r2SCAN ΔSCF on r2SCAN+rVV10 geometries gives a surface N atom (bonded to H and Si, and to Hf of the adsorbate; accepting an H bond from N; level with the adsorbate-free surface's top heavy atom) beside the adsorbed product of the step N-H* + Hf(NEtMe)4 → N-Hf(NEtMe)3* + HNEtMe on (101) surface of α-cristobalite SiO2 with NH2 at a coverage of 4.9 nm⁻² (areal coverage of 0.61 per square nanometer) (remark: its lab check passed, but had no case like this; one of several forms of this termination; the surface is metastable, as it has a lower form; the product may have lower forms) a binding energy E_b of the nitrogen 1s level with respect to the vacuum level of the surface without adsorbates (calibrated to one measured line) of 401.26 eV.

BEEF-vdW on rescaled rev-vdW-DF2 geometries predicts that C in place of one Ti atom 3.8 Å below the Si/Ti-terminated Ti5Si3(0001) surface (C relaxes off the site) (remark: the same calculation in rev-vdW-DF2 missed its lab check on pure metals) has a C-on-Ti formation energy E_form (chemical potentials: gas-phase CH4 − 2 H2 for C, elemental solid for Ti) of 5.24 eV.

LAK on r2SCAN geometries gives a Ga atom (bonded to 4 O; 3.76 Å from the defect) at an O vacancy (charge 0; the missing O was bonded to 3 In; nearest metals In at 1.9 Å, In at 2.0 Å, In at 2.1 Å, Zn at 2.9 Å and Ga at 3.4 Å) in non-crystalline InGaZnO4 formed by cooling at 3 kelvin per picosecond (remark: such values missed their lab check; a learned potential made the glass) a ⁷¹Ga C_Q of -18.3 MHz.

scalar-relativistic ωB97M-V gives an isolated pair of neutral Ca and Ni atoms (lowest electronic state found, head-on collision, by centre-of-mass energy) (remark: not checked against measurements) a minimum internuclear distance at a collision energy of 1000 eV of 0.508 Å and a minimum internuclear distance at a collision energy of 3000 eV of 0.3396 Å.

ωB97M-V without VV10//ωB97X-D3(BJ) predicts that gaseous Ru(C4H6)(CO)3 (name: (butadiene)tricarbonylruthenium) (remark: not checked against measurements) has a mean static electronic polarizability volume α′ of 18.6 Å³.

a mean-field microkinetic model on rev-vdW-DF2 (worse than guessing on published processes) gives thermal ALD growth of molybdenum on the Mo(111) surface from sequential pulses of Mo((CH3)3CN)2(N(CH3)2)2 and then CH3OH (doses: 10 Pa for 2 s then 100 Pa for 10 s, with 5 s purges) (remark: this model missed its lab check; the model has no sink for the precursor's carbon, so any that stays limits growth; no growth of Mo, with solid C favoured; that may be false, as this functional puts deposition too far uphill; not yet steady) a net Mo loading per cycle at T = 200 °C of 0.00 atoms/nm².

r2SCAN+rVV10//rev-vdW-DF2 gives the reaction CH2NCCH* + O* → CHCNCH* + OH* on Ru(10-11) (remark: not checked against measurements) a ΔE_r (each adsorbed species calculated separately) of 0.61 eV.

r2SCAN+rVV10 gives a freestanding (10-10)-oriented α-Al2O3 (corundum structure, R-3c) film 8 cation layers thick (orientation given in the axes of a 4.8 × 4.8 × 13.0 Å cell, both faces clean) (remark: not checked against measurements) a layer-averaged cation Bader charge (cation layer 1 from the surface, mean of top and bottom) of 2.49 e, a layer-averaged cation Bader charge (cation layer 2 from the surface, mean of top and bottom) of 2.51 e, a layer-averaged cation Bader charge (cation layer 3 from the surface, mean of top and bottom) of 2.51 e and a layer-averaged cation Bader charge (cation layer 4 from the surface, mean of top and bottom) of 2.52 e.